Simulation summary

When a surface Ta atom (bonded to H and 10 Ta, and to C and Al of the adsorbate; 0.1 Å above the adsorbate-free surface's top heavy atom; one of 2 alike) beside the adsorbed product of the step AlMe2* → AlMe* + Me* (earlier: AlMe3 monomer dissociates at its bond to Me) on adsorbate-free Ta (110) facet (coverage 0.81 per nm²) is calculated with RPBE ΔSCF on r2SCAN+rVV10 geometries (remark: its lab check passed, but had no case like this; the product may have lower forms), the core-level Ta 4f7/2 binding energy (from the Fermi level, calibrated to one measured line) is 21.90 eV and the core-level Ta 4f7/2 binding-energy shift (relative to the substrate's own line) is 0.33 eV.
We ran PBEsol ΔSCF on r2SCAN+rVV10 geometries on a surface Ta atom (bonded to 5 N, and to Cl of the adsorbate; 0.5 Å below the adsorbate-free surface's top heavy atom) beside reacted SiH3Cl (split into SiH2 (on N and Ta), H (on Ta) and Cl (on Ta)) on clean, distorted cubic TaN(100) surface (coverage 0.65 per nm²) (remark: its lab check passed, but had no case like this; the thin slab distorts; the surface is metastable, as it has a lower form; the slab is probably too thin, so it may be 0.4 eV off; its calibration, in a metal, may not carry over; other products may be lower) and found that its core-level Ta 4f7/2 binding energy (from the Fermi level, calibrated to one measured line) is 23.81 eV.